{"compound": "AgRbTe", "space_group": "P6₃/mmc, hexagonal", "method": "GW (G0W0@HSE06)", "calculated smallest direct gap [eV]": 1.591}
{"compound": "In₂MgSe₄", "space_group": "I4̄2m, tetragonal", "system": "+1.6% (110) biaxial strain, out-of-plane dimension fixed", "method": "hybrid DFT (HSE06)", "lowest optical phonon at the zone centre (negative if imaginary) [cm⁻¹]": 65.55}
{"compound": "InRb₂Sr", "space_group": "P4/mmm, tetragonal", "method": "DFT (PBEsol)", "calculated band gap [eV]": 0.00}
{"compound": "CsLiMgS₂", "space_group": "I4̄m2, tetragonal", "method": "DFT (r2SCAN)", "volume [Å³/atom]": 24.9}
{"compound": "TiGeO4", "space_group": "Pmc21", "method": "hybrid DFT (HSE06)", "calculated smallest direct gap [eV]": 4.742}
{"compound": "thortveitite-type O₇P₂Zn₂", "method": "HSE06+BSE", "binding energy of the lowest direct exciton [eV]": 0.957, "refractive index at 589 nm with excitons": 1.780}
{"compound": "Mg₂Ni₃Si Laves phase", "method": "DFT (r2SCAN)", "remark": "without LO-TO splitting", "highest zone-center phonon frequency [cm-1]": 429}
{"compound": "Si4C3Ge", "space_group": "Pmm2", "system": "+1% biaxial strain in the (001) plane", "method": "PET-MAD-S 1.6 (machine-learned potential)", "energy relative to the unstrained cell [meV/atom]": 2.319, "mean in-plane stress, positive in tension [GPa]": 2.971}